DFT results

Compound & Space group & Functional & Result \\
\hline
In7Te & Fm-3m & r2SCAN & theoretical band gap Eg 0.00 eV \\
NbMnRuRh & F-43m & r2SCAN+SOC & spin-only magnetisation 0.96 T \\
Cs3 Mo2 O8 Tl1 & P-3m1 & HSE06 & theoretical direct band gap 5.14 eV; theoretical band gap in the presence of spin-orbit coupling 4.87 eV; theoretical lowest direct bandgap including spin-orbit interaction 4.88 eV \\
Ga1 Mg1 Y4 Zn2 & R-3m & r2SCAN & average Bader charge of Y 1.39 e; average Bader charge of Mg 0.49 e; average Bader charge of Zn -2.02 e; average Bader charge of Ga -2.00 e \\